- Zr2NbCo2 [Immm]: PBEsol cell length a 3.781 Å, lattice parameter b 5.294 Å, c-axis lattice parameter 8.209 Å, calculated density 7.948 g/cm³, average nearest-neighbour interatomic distance 2.538 Å
- tetragonal barium digermanide [I4_1/amd, No. 141], in the unit cell of BaSi2: r²SCAN average nearest-neighbour interatomic distance 2.697 Å, Ge-site bond length averaged over the 3 nearest neighbours 2.534 Å
- SrO2 [Pa-3]: r²SCAN calculated bandgap 3.67 eV
- In5GaP4As2 [P1]: r²SCAN hole eff. mass (directional harmonic avg.) 0.144 m0, highest Γ-point phonon frequency of the simulation cell 333.3 cm⁻¹, ΔH_mix relative to Ga3P2As (C222) and In3P2As (C222) 10.55 meV/atom
- hexagonal silica [P6_322, No. 182], shear strain of +1.12% between the [11-20] and [1-100] directions: r2SCAN+D4 E(ε) − E(0) -0.499 meV/atom, shearing stress 0.240 GPa
- rhombohedral ZnGeSe3 [R-3, No. 148]: PBEsol softest optical mode frequency at q = 0 (negative if unstable) 55.64 cm⁻¹
- trigonal lithium hexafluoroplumbate [P-31m, No. 162]: vdW-DF2 elastic stiffness coefficient c33 98.81 GPa, elastic stiffness coefficient c44 43.45 GPa, Poisson's ratio ν_H in the Hill approximation 0.263, polycrystalline longitudinal sound velocity 4.454 km/s, transverse wave speed c_T in a polycrystalline solid 2.528 km/s, θ_D from the mean sound velocity 365.2 K
- tetragonal Li2TlAsO4 [I-42m, No. 121]: PBEsol hole eff. mass (directional harmonic avg.) 1.166 m0, arithmetic mean of the Voigt and Reuss shear moduli 16.54 GPa, Young's modulus E in the Hill approximation 45.45 GPa, elastic stiffness coefficient c11 93.04 GPa, elastic stiffness coefficient c12 57.28 GPa
- trigonal VTa3CN3 [P3m1, No. 156]: PBEsol softest optical mode frequency at q = 0 (negative if unstable) 99.08 cm⁻¹, ρ_ph(300 K) in the ab plane 18.75 μΩ-cm, phonon-limited electrical resistivity ρ_c at 300 K 154.1 μΩ-cm, electron-phonon coupling constant λ 0.270, electronic MFP λ_e (T = 300 K) 6.095 nm
- triclinic Mg5CdS2Se2Te2 [P1, No. 1]: r²SCAN conduction-band effective mass 0.22 m0
- LaThN2I [P21/m]: MACE-MPA-0 (machine-learned potential) volume 26.5 Å³ per atom
- SnTe [R-3m], -0.75% biaxial strain in the (0001) plane: rVV10 E(ε) − E(0) 0.768 meV/atom, direction-averaged in-plane stress σ_ip (positive for tension) -0.475 GPa
- trigonal CsCdTlCl6 [P312, No. 149], (0001) in-plane biaxial strain of -0.75%: PBEsol volume 33.7 Å³ per atom
- tetragonal Mg2Y [I4/mmm, No. 139]: SCAN+rVV10 electronic density of states near the Fermi level (within about 0.2 eV) 0.813 states/eV per atom, mean carrier speed at the Fermi energy 4.685 10⁵ m/s
- Sc2Te2O6ClF [Pm]: PBEsol static ε_r 10.9
- cubic TiMnRhGe [F-43m, No. 216], (001) in-plane biaxial strain of -1.6%: HSE06 (remark: without LO-TO splitting) highest phonon wavenumber at q = 0 (without LO–TO splitting) 301 cm⁻¹